Computed values

According to DFT (r2SCAN), rhombohedral In<sub>4</sub>Si<sub>3</sub>GeO<sub>14</sub> [R-3m, rhombohedral] has an electron effective mass of 0.28 m0.

At the DFT (LDA) level, orthorhombic MgHg<sub>2</sub>ZnSe<sub>4</sub> [Ama2, orthorhombic] (remark: doubtful: it includes the strain energy of another functional's geometry) shows a relative energy vs. I-42m ordering of 9.556 meV atom⁻¹.

According to RPA@r2SCAN, 1T-palladium diselenide [P-3m1, trigonal] (remark: doubtful: it includes the strain energy of another functional's geometry) has a formation energy per atom of -0.28 eV/atom.

According to DFT (LDA), tetragonal pentaerythritol (C<sub>5</sub>H<sub>12</sub>O<sub>4</sub>) (at 4 GPa) has a hole effective mass m<sub>h</sub>* harmonically averaged over directions of 2.177 m0.